1. sapphire (aluminum(III) oxide), N$_{O}$–V$_{O}$, total magnetic moment 1 μB for q = +2 and 0 μB for q = +1, metastable configuration at q = +2: DD-r²SCAN (remark: such values missed their lab check) reorganisation energy λ for q = +2, starting at the q = +1 equilibrium geometry 1.61 eV, Huang–Rhys factor in charge state +2, starting from the geometry of charge state +1 24, effective harmonic phonon energy of the q = +2 potential energy curve in the +2/+1 configuration coordinate diagram 59 meV, reorganisation energy λ for q = +1, starting at the q = +2 equilibrium geometry 1.66 eV, Huang–Rhys factor in charge state +1, starting from the geometry of charge state +2 24, effective harmonic phonon energy of the q = +1 potential energy curve in the +2/+1 configuration coordinate diagram 64 meV
2. wurtzite AlN in P63mc, O on N's site, net spin 0 μB at charge +1 and 1 μB at charge 0: HISS (remark: one charge is never the lowest (negative U); such values missed their lab check) reorganisation energy λ for q = +1, starting at the q = 0 equilibrium geometry 1.77 eV, Huang–Rhys factor in charge state +1, starting from the geometry of charge state 0 29, effective harmonic phonon energy of the q = +1 potential energy curve in the +1/0 configuration coordinate diagram 58 meV, effective harmonic phonon energy of the q = 0 potential energy curve in the +1/0 configuration coordinate diagram 56 meV, full width at half maximum of the emission band at 0 K for hole capture at charge 0 0.80 eV
3. 4H-SiC in P63mc, As on Si's site next to a vacancy of Si, on the hexagonal site of Si and the quasi-cubic site of Si, net spin 1 μB at charge -2 and 0 μB at charge -3, in a metastable form at charge -2: HSE06 (remark: such values missed their lab check) reorganisation energy λ for q = -2, starting at the q = -3 equilibrium geometry 0.37 eV, Huang–Rhys factor in charge state -2, starting from the geometry of charge state -3 4.9, effective harmonic phonon energy of the q = -2 potential energy curve in the -2/-3 configuration coordinate diagram 67 meV, reorganisation energy λ for q = -3, starting at the q = -2 equilibrium geometry 0.41 eV, Huang–Rhys factor in charge state -3, starting from the geometry of charge state -2 5.1, effective harmonic phonon energy of the q = -3 potential energy curve in the -2/-3 configuration coordinate diagram 72 meV
4. Si (elemental silicon), Au$_{Si}$–Se$_{Si}$, μ$_{tot}$(q = +1) = 2 μB, μ$_{tot}$(q = 0) = 1 μB: DD-r²SCAN (remark: the spin is unsure; such values missed their lab check) reorganisation energy λ for q = +1, starting at the q = 0 equilibrium geometry 0.16 eV, Huang–Rhys factor in charge state +1, starting from the geometry of charge state 0 11, effective harmonic phonon energy of the q = +1 potential energy curve in the +1/0 configuration coordinate diagram 15 meV, reorganisation energy λ for q = 0, starting at the q = +1 equilibrium geometry 0.15 eV, Huang–Rhys factor in charge state 0, starting from the geometry of charge state +1 11, effective harmonic phonon energy of the q = 0 potential energy curve in the +1/0 configuration coordinate diagram 14 meV
5. cubic C (carbon) in Fd$\bar{3}$m, No. 227, S$_{C}$–V$_{C}$, μ$_{tot}$(q = -1) = 1 μB, μ$_{tot}$(q = -2) = 0 μB: HISS (remark: such values missed their lab check) reorganisation energy λ for q = -1, starting at the q = -2 equilibrium geometry 0.24 eV, Huang–Rhys factor in charge state -1, starting from the geometry of charge state -2 3.7, effective harmonic phonon energy of the q = -1 potential energy curve in the -1/-2 configuration coordinate diagram 63 meV, reorganisation energy λ for q = -2, starting at the q = -1 equilibrium geometry 0.20 eV, Huang–Rhys factor in charge state -2, starting from the geometry of charge state -1 3.6, effective harmonic phonon energy of the q = -2 potential energy curve in the -1/-2 configuration coordinate diagram 57 meV
6. wurtzite ZnO in P63mc, Os on Zn's site, net spin 1 μB at charge +3 and 0 μB at charge +2: HISS (remark: such values missed their lab check) reorganisation energy λ for q = +3, starting at the q = +2 equilibrium geometry 0.92 eV, Huang–Rhys factor in charge state +3, starting from the geometry of charge state +2 24, effective harmonic phonon energy of the q = +3 potential energy curve in the +3/+2 configuration coordinate diagram 33 meV, reorganisation energy λ for q = +2, starting at the q = +3 equilibrium geometry 0.98 eV, Huang–Rhys factor in charge state +2, starting from the geometry of charge state +3 25, effective harmonic phonon energy of the q = +2 potential energy curve in the +3/+2 configuration coordinate diagram 35 meV
7. α-quartz germanium(IV) oxide, Mg$_{Ge}$, total magnetic moment 0 μB for q = 0 and 1 μB for q = -1, metastable configuration at q = -1: DD-r²SCAN (remark: it has rearranged away from the named sites; such values missed their lab check) reorganisation energy λ for q = 0, starting at the q = -1 equilibrium geometry 2.74 eV
8. m-hafnium(IV) oxide, N$_{O}$–V$_{O}$, at O sites with 4 Hf neighbors (average 2.20 Å) and 3 Hf neighbors (average 2.08 Å), spin moment 0 μB in the +1 charge state and 1 μB in the 0 charge state: HSE06 (remark: such values missed their lab check) reorganisation energy λ for q = +1, starting at the q = 0 equilibrium geometry 1.20 eV, Huang–Rhys factor in charge state +1, starting from the geometry of charge state 0 39, effective harmonic phonon energy of the q = +1 potential energy curve in the +1/0 configuration coordinate diagram 25 meV, reorganisation energy λ for q = 0, starting at the q = +1 equilibrium geometry 1.15 eV, Huang–Rhys factor in charge state 0, starting from the geometry of charge state +1 38, effective harmonic phonon energy of the q = 0 potential energy curve in the +1/0 configuration coordinate diagram 25 meV
9. MgO (magnesium monoxide), Rh$_{Mg}$, μ$_{tot}$(q = +1) = 0 μB, μ$_{tot}$(q = 0) = 1 μB: DD-r²SCAN (remark: such values missed their lab check) reorganisation energy λ for q = +1, starting at the q = 0 equilibrium geometry 1.67 eV, Huang–Rhys factor in charge state +1, starting from the geometry of charge state 0 23, effective harmonic phonon energy of the q = +1 potential energy curve in the +1/0 configuration coordinate diagram 69 meV, reorganisation energy λ for q = 0, starting at the q = +1 equilibrium geometry 1.80 eV, Huang–Rhys factor in charge state 0, starting from the geometry of charge state +1 25, effective harmonic phonon energy of the q = 0 potential energy curve in the +1/0 configuration coordinate diagram 67 meV
10. A-lanthanum sesquioxide, O$_{i}$, total magnetic moment 0 μB for q = 0 and 1 μB for q = -1, metastable configuration at q = 0: HISS (remark: a lower electronic state was found; one charge is never the lowest (negative U); such values missed their lab check) reorganisation energy λ for q = 0, starting at the q = -1 equilibrium geometry 3.43 eV
11. GaN (gallium mononitride), Ta$_{i}$, total magnetic moment 1 μB for q = +4 and 0 μB for q = +3, metastable configuration at q = +3: HSE06 (remark: the same atoms are lower as another defect; such values missed their lab check) reorganisation energy λ for q = +4, starting at the q = +3 equilibrium geometry 1.60 eV, Huang–Rhys factor in charge state +4, starting from the geometry of charge state +3 70, effective harmonic phonon energy of the q = +4 potential energy curve in the +4/+3 configuration coordinate diagram 21 meV, reorganisation energy λ for q = +3, starting at the q = +4 equilibrium geometry 0.97 eV, Huang–Rhys factor in charge state +3, starting from the geometry of charge state +4 53, effective harmonic phonon energy of the q = +3 potential energy curve in the +4/+3 configuration coordinate diagram 16 meV
12. quartz (silicon(IV) oxide) in P3$_{2}$21, No. 154, C$_{Si}$–V$_{O}$, total magnetic moment 0 μB for q = +2 and 1 μB for q = +1, metastable configuration at q = +2: HISS (remark: one charge is never the lowest (negative U); such values missed their lab check) reorganisation energy λ for q = +2, starting at the q = +1 equilibrium geometry 2.43 eV, reorganisation energy λ for q = +1, starting at the q = +2 equilibrium geometry 3.05 eV
13. bixbyite diindium trioxide in Ia$\bar{3}$, No. 206, Ti$_{In}$–V$_{In}$, In sites: CN = 6 to O, d$_{avg}$ = 2.18 Å, and CN = 6 to O, d$_{avg}$ = 2.19 Å, M = 1 μB (q = -1), 0 μB (q = -2), metastable at q = -1: DD-r²SCAN (remark: one charge is never the lowest (negative U); such values missed their lab check) reorganisation energy λ for q = -1, starting at the q = -2 equilibrium geometry 1.11 eV, Huang–Rhys factor in charge state -1, starting from the geometry of charge state -2 34, effective harmonic phonon energy of the q = -1 potential energy curve in the -1/-2 configuration coordinate diagram 29 meV, reorganisation energy λ for q = -2, starting at the q = -1 equilibrium geometry 1.23 eV, Huang–Rhys factor in charge state -2, starting from the geometry of charge state -1 34, effective harmonic phonon energy of the q = -2 potential energy curve in the -1/-2 configuration coordinate diagram 33 meV
14. rutile tin(IV) oxide, Co$_{Sn}$, total magnetic moment 1 μB for q = 0 and 2 μB for q = -1, metastable configuration at q = -1: HISS (remark: a lower electronic state was found; such values missed their lab check) reorganisation energy λ for q = 0, starting at the q = -1 equilibrium geometry 0.90 eV, Huang–Rhys factor in charge state 0, starting from the geometry of charge state -1 17, effective harmonic phonon energy of the q = 0 potential energy curve in the 0/-1 configuration coordinate diagram 47 meV, reorganisation energy λ for q = -1, starting at the q = 0 equilibrium geometry 1.06 eV, Huang–Rhys factor in charge state -1, starting from the geometry of charge state 0 19, effective harmonic phonon energy of the q = -1 potential energy curve in the 0/-1 configuration coordinate diagram 49 meV
15. monoclinic zirconium(IV) oxide in P2$_{1}$/c, No. 14, N$_{O}$, 3-fold Zr-coordinated O site, mean distance 2.09 Å, total magnetic moment 1 μB for q = +4 and 0 μB for q = +3, metastable configuration for q = +3: r²SCAN (remark: it has rearranged away from the named sites; one charge is never the lowest (negative U); from an extrapolated curve; such values missed their lab check) reorganisation energy λ for q = +4, starting at the q = +3 equilibrium geometry 1.56 eV, Huang–Rhys factor in charge state +4, starting from the geometry of charge state +3 40